Calculated properties

According to PET-MAD (a learned potential), the C-decorated Σ19(116) Cu grain boundary (boundary model 2, interstitial site 1) has a ΔE_seg per defect of -0.23 eV, a grain boundary energy of 0.729 J m-2 and a grain boundary expansion of 0.285 Å.
At the PET-MAD (a learned potential) level, a Σ9(114) grain boundary in Cu, second form, with S in hole 2 shows a ΔE_seg per defect of 0.161 eV and a grain boundary expansion of 0.743 Å.
According to PET-MAD (a learned potential), a (20-23) grain boundary in Ru, second form, with S in hole 1 has a ΔE_seg per defect of -1.52 eV and a grain boundary expansion of 0.483 Å.